First-principles data

1. F at the Σ3 symmetric tilt boundary with (111) boundary plane and [1-10] tilt axis in fcc Cu, minimum-energy interstitial configuration, one solute per 0.66 nm²: DFT-r2SCAN (remark: this method missed its lab check) dopant or impurity segregation energy, bulk Cu substitutional site as zero (negative if trapped) 0.82 eV